Simulation summary

Within TPSS, rhombohedral NiF₃ in R-3c, no. 167 is found to have a maximum local spin moment of 0.848 μB.
Within r²SCAN-L, monoclinic InAg in C2/m, no. 12 is found to have a near-Fermi-level density of states (DOS, window half-width ≈ 0.2 eV) of 0.326 states/eV per atom and a mean carrier speed at the Fermi energy of 12.02 10⁵ m/s.